First-principles data

At the PBEsol level, Mg replacing In (Mg(In)) (site 1 of 4) in CaIn9Y2 [P4/mmm] (1 in every 18 substituted) shows a substitution energy E_sub of 0.0 eV.
At the vdW-DF2 level, Pd replacing Cu (Pd(Cu)) (site 1 of 2) in copper selenophosphate [Pmn21] (1 in every 12 substituted) (remark: doubtful: it includes the strain energy of another functional's geometry) shows a substitution energy E_sub of 0.6 eV.
At the PBEsol level, Sc substituting for Hf (site 2 of 4) in Hf7C3 [R-3m] (1 in 28) shows a substitution energy E_sub of 0.9 eV.
According to r2SCAN+D3(BJ), S replacing Te (S(Te)) (site 2 of 5) in Pt4Se5Te5Ti [P3m1] (1 in every 15 substituted) has a substitution energy E_sub of -0.2 eV.
At the HSE06 level, Sb replacing Ag (Sb(Ag)) in Ag3Pt [Pm-3m] (1 in every 24 substituted) shows a substitution energy E_sub of -1.0 eV.
At the r2SCAN level, Ca replacing Mg (Ca(Mg)) in F5MgMo [C2/c] (1 in every 4 substituted) (remark: not the ground state) shows a substitution energy E_sub of -1.3 eV.
At the PET-OMat-S (machine-learned potential) level, Bi replacing Sb (Bi(Sb)) in rock-salt neptunium monoantimonide (1 in every 16 substituted) shows a substitution energy E_sub of 0.7 eV.
According to PET-OMat-S (machine-learned potential), Ta replacing Ti (Ta(Ti)) (next to 8 Ga and 4 Ti) in Ga5Ti3 [Pmmm] (1 in every 12 substituted) has a substitution energy E_sub of 0.7 eV.
According to r2SCAN, Pt replacing Zn (Pt(Zn)) in stannite-type Cu2GeTe4Zn (1 in every 4 substituted) (remark: doubtful) has a substitution energy E_sub of 1.0 eV.
At the r2SCAN level, Ta replacing In (Ta(In)) in chalcopyrite copper indium ditelluride (1 in every 8 substituted) shows a substitution energy E_sub of 2.1 eV.
According to LDA, I replacing Se (I(Se)) in GaSeZr [P4/nmm] (1 in every 8 substituted) (remark: doubtful: it includes the strain energy of another functional's geometry) has a substitution energy E_sub of 1.1 eV.
According to HSE06, W replacing Nb (W(Nb)) in L12 NbRu3 (1 in every 8 substituted) (remark: doubtful: it includes the strain energy of another functional's geometry) has a substitution energy E_sub of 0.6 eV.